Calculated properties

With r2SCAN+rVV10, we obtain for polar orthorhombic (Pca21) HfO2 with Sc on 6.25% of the cation sites and compensating vacancies on 1.56% of the O sites (clamped to the polar phase's (001) plane at -1% biaxial strain, in its own lowest orientation, one quasi-random Hf30Sc2O63 cell) an effective CN of Sc of 6.3, a mean Sc bond length of 2.127 Å, an effective CN of Hf of 6.7, a mean Hf bond length of 2.120 Å, an effective CN of O of 3.4 and a mean O bond length of 2.119 Å.
With r2SCAN+rVV10, we obtain for non-polar orthorhombic (Pbcn) HfO2 with Sc on 6.25% of the cation sites and P on 6.25% of the cation sites (stress-free, one quasi-random Hf28Sc2P2O64 cell) an effective CN of Sc of 5.8, a mean Sc bond length of 2.090 Å, an effective CN of Hf of 5.7, a mean Hf bond length of 2.075 Å, an effective CN of P of 5.7 and a mean P bond length of 1.742 Å.
With r2SCAN+rVV10, we obtain for non-polar orthorhombic (Pbcn) Hf0.5Zr0.5O2 with Sc on 9.38% of the cation sites and V on 9.38% of the cation sites (stress-free, one quasi-random Hf13Zr13Sc3V3O64 cell) an effective CN of Sc of 5.7, a mean Sc bond length of 2.095 Å, an effective CN of Hf of 5.7, a mean Hf bond length of 2.072 Å, an effective CN of Zr of 5.7 and a mean Zr bond length of 2.087 Å.
Calculations on Sc:HfO2 in the antipolar Pbca phase, 12.5 cation% Sc, with compensating V_O on 3.12% of O sites (-2% biaxial strain relative to the polar phase's (111) plane, lowest-energy orientation for this phase, one Hf28Sc4O62 SQS cell) with r2SCAN+rVV10 yield an effective CN of Sc of 6.3, a mean Sc bond length of 2.129 Å, an effective CN of Hf of 6.6, a mean Hf bond length of 2.112 Å, an effective CN of O of 3.4 and a mean O bond length of 2.115 Å.